Computed values

- ordered Sn0.2Si0.8C (I-4m2, no. 119), (001)-plane biaxial strain: +0.75%: DFT-PBE (remark: doubtful) εs 11
- W4S7Te (Cm), -0.8% uniaxial strain along [100]: DFT (LDA) calculated Eg^dir 1.415 eV
- scandium orthotantalate (Cmc2_1, no. 36): SevenNet-l3i5 (machine-learned potential) (remark: without LO-TO splitting) highest optical phonon frequency at Γ 957 cm^-1
- LiBaBi (P-62m), +2% uniaxial strain along [0001], other dimensions held: HSE06@PBE calculated band gap 1.1 eV
- ordered Ge0.5Si0.5O2 (Cmmm, no. 65), -1.5% [100] uniaxial strain: rigid-ion Morse (force field) E(ε) − E(0) 2.251 meV atom⁻¹, uniaxial stress σ (positive in tension) -5.525 GPa
- Ba2TiSnO6 (P4/mmm, no. 123): PBEsol+U electron band mass 0.31 m_0
- InAlBi2 (R3m), +0.8% biaxial strain in the (0001) plane: DFT-PBEsol E(ε) − E(0) 0.936 meV atom⁻¹, ⟨σ∥⟩ (tension positive) 0.611 GPa
- GeS, sheet: DFT-PBE lattice parameter along the a axis 3.652 Å, cell length b 4.500 Å, ⟨dNN⟩ 2.422 Å, height difference Δz between the highest and lowest atoms 2.551 Å
- Ge2SbGaTe5 (P3m1, no. 156), (0001)-plane biaxial strain: +0.75%: rev-vdW-DF2 (remark: doubtful) unit-cell edge length c 16.58 Å
- NbTi3O8 (P2/m, no. 10), (010)-plane biaxial strain: +1%: DFT-PBEsol calculated band gap 0.0 eV
- CdNiGe2O4 (Cm), on the lattice of CdSnGe2O4: DFT-PBE magnetic moment 0.2 μB per atom
- LiBiSbCl (R3m, no. 160), under 1 GPa: DFT (LDA) electron band mass 0.25 m_0